| compound | space group | case | experiment | theory | result |
|---|---|---|---|---|---|
| CdS | P6_3mc | - | CdS (sphalerite, F-43m): band gap 2.42 eV (298 K) | LDA | calculated minimum direct energy gap 0.864 eV |
| Ni3SiO5 | P4/nmm | - | - | PBE+U | lattice parameter along the a axis 6.471 Å; lattice parameter c 4.521 Å |
| Cd2ZnSeTe2 | P3m1 | - | - | PBEsol | elastic stiffness coefficient c13 31.89 GPa; elastic stiffness coefficient c33 80.82 GPa; elastic stiffness coefficient c44 14.77 GPa; Poisson's ratio νH in the Hill approximation 0.339; vL (polycrystal) 3.489 km/s; polycrystalline transverse sound velocity 1.722 km/s |
| ReSSe | R3m | - | - | PBE+D3(BJ) | D(E) averaged from about 0.2 eV below to about 0.2 eV above EF 0.680 states/eV per atom; Fermi velocity averaged over the Fermi surface 3.570 10⁵ m/s |
| O3SrTi | Amm2 | at the lattice parameters of BaTiO3 | unstrained O3SrTi (cubic perovskite, Pm-3m): band gap 3.2 eV | GW (G0W0 from PBE) | calculated E_gap 3.9 eV |
| Ru2CoAl3 | Pmmm | - | - | PET-OMat-S (machine-learned potential) | B0 187 GPa |
| SnSi4Ge5 | I-4m2 | +1% uniaxial strain along [001] | - | PBEsol | calculated E_gap 0.2 eV |
| Ti2InC | P63/mmc | +2.25% uniaxial strain along [11-20], other dimensions held | - | PET-MAD-S 1.6 (machine-learned potential) | strain energy per atom 5.997 meV per atom; σ (uniaxial, tension positive) 5.688 GPa |